Simulation summary

Q: What does MACE-MPA-0 (machine-learned potential) give for CoAg (space group P-6m2)?
A: The shear modulus (Hill average) is 47.20 GPa, the Young's modulus (Hill average) is 126.8 GPa, the elastic constant C11 is 240.3 GPa, the elastic constant C12 is 145.4 GPa, the elastic constant C13 is 67.62 GPa and the elastic constant C33 is 197.4 GPa.

Q: What does PET-OMat-S (machine-learned potential) give for Co3Ge2 (space group #187)?
A: The shear modulus (Hill average) is 58.08 GPa, the Young's modulus (Hill average) is 155.2 GPa, the elastic constant C11 is 230.5 GPa, the elastic constant C12 is 127.7 GPa, the elastic constant C13 is 103.1 GPa and the elastic constant C33 is 294.3 GPa.

Task: estimate the PBEsol result for BiAgPCl (space group #31).
Answer: shear modulus (Hill average) 18.45 GPa, Young's modulus (Hill average) 48.44 GPa, Poisson's ratio (Hill average) 0.313, longitudinal speed of sound in a polycrystal 3.143 km/s and transverse speed of sound in a polycrystal 1.640 km/s

Q: What does PET-OMAD-S (machine-learned potential) give for wurtzite HgS?
A: The shear modulus (Hill average) is 13.29 GPa, the Young's modulus (Hill average) is 37.07 GPa, the elastic constant C11 is 76.41 GPa, the elastic constant C12 is 53.05 GPa, the elastic constant C13 is 43.31 GPa and the elastic constant C33 is 92.43 GPa.

Q: What does PET-OMat-S (machine-learned potential) give for Cu3Pd7 (space group #5)?
A: The shear modulus (Hill average) is 44.49 GPa and the Young's modulus (Hill average) is 121.8 GPa.

Q: What does rVV10 give for ordered MoSe0.25Te1.75 (space group #156)?
A: The shear modulus (Hill average) is 26.91 GPa, the Young's modulus (Hill average) is 66.32 GPa, the elastic constant C11 is 118.4 GPa, the elastic constant C12 is 31.79 GPa and the elastic constant C13 is 14.36 GPa.

Q: What does PBE give for K2TaNbO6 (space group Fm-3m)?
A: The shear modulus (Hill average) is 119.6 GPa, the Young's modulus (Hill average) is 294.1 GPa, the elastic constant C11 is 394.9 GPa, the elastic constant C12 is 74.17 GPa and the elastic constant C44 is 98.13 GPa.

Task: estimate the PET-MAD-S 1.6 (machine-learned potential) result for Nb2TaC3 (space group #187).
Answer: shear modulus (Hill average) 112.3 GPa, Young's modulus (Hill average) 292.0 GPa, Poisson's ratio (Hill average) 0.300, longitudinal speed of sound in a polycrystal 6.796 km/s, transverse speed of sound in a polycrystal 3.632 km/s and elastic Debye temperature 512.5 K

Task: estimate the SevenNet-0 (machine-learned potential) result for PbMgSe2 (space group R-3m).
Answer: shear modulus (Hill average) 26.82 GPa, Young's modulus (Hill average) 70.15 GPa, elastic constant C11 86.15 GPa, elastic constant C12 39.79 GPa, elastic constant C13 46.96 GPa and elastic constant C33 114.5 GPa

Q: What does MACE-MPA-0 (machine-learned potential) give for Al3Sc4N7 (space group #71)?
A: The shear modulus (Hill average) is 139.1 GPa and the Young's modulus (Hill average) is 344.3 GPa.

Q: What does PET-OMat-S (machine-learned potential) give for CuGdSb (space group #194)?
A: The shear modulus (Hill average) is 44.85 GPa, the Young's modulus (Hill average) is 110.8 GPa, the Poisson's ratio (Hill average) is 0.235, the longitudinal speed of sound in a polycrystal is 3.934 km/s, the transverse speed of sound in a polycrystal is 2.315 km/s and the elastic Debye temperature is 269.9 K.

Task: estimate the LDA result for zinc-blende CdTe (space group F-43m).
Answer: shear modulus (Hill average) 15.82 GPa, Young's modulus (Hill average) 42.69 GPa, elastic constant C11 59.78 GPa, elastic constant C12 40.79 GPa and elastic constant C44 22.27 GPa
In the lab, it shows a shear modulus of 14.2 GPa, a Young's modulus of 37 GPa (zincblende), a C11 of 53.8 GPa (zinc blende, 298 K), a C12 of 36.5 GPa (cubic, single crystal, 300 K, ultrasonic or resonance frequency) and a C44 of 20.4 GPa (cubic).

Q: What does SevenNet-0 (machine-learned potential) give for ZrSiC2 (space group #156)?
A: The shear modulus (Hill average) is 57.38 GPa, the Young's modulus (Hill average) is 156.5 GPa, the elastic constant C11 is 292.0 GPa, the elastic constant C12 is 133.2 GPa, the elastic constant C13 is 137.0 GPa and the elastic constant C33 is 322.5 GPa.

Q: What does PET-OMat-S (machine-learned potential) give for Mo2Zr3N5 (space group #166)?
A: The shear modulus (Hill average) is 82.24 GPa, the Young's modulus (Hill average) is 222.8 GPa, the elastic constant C11 is 342.0 GPa, the elastic constant C12 is 223.5 GPa, the elastic constant C13 is 189.2 GPa and the elastic constant C33 is 418.0 GPa.

Task: estimate the GFN1-xTB (tight binding) result for Al3Ga3P5As (space group #156).
Answer: shear modulus (Hill average) 33.61 GPa, Young's modulus (Hill average) 85.29 GPa, elastic constant C11 114.4 GPa, elastic constant C12 42.84 GPa, elastic constant C13 26.07 GPa and elastic constant C33 134.5 GPa

Task: estimate the PET-MAD-S 1.6 (machine-learned potential) result for V2CSi (space group #166).
Answer: shear modulus (Hill average) 106.0 GPa, Young's modulus (Hill average) 265.1 GPa, elastic constant C11 289.9 GPa, elastic constant C12 84.68 GPa, elastic constant C13 122.2 GPa and elastic constant C33 383.4 GPa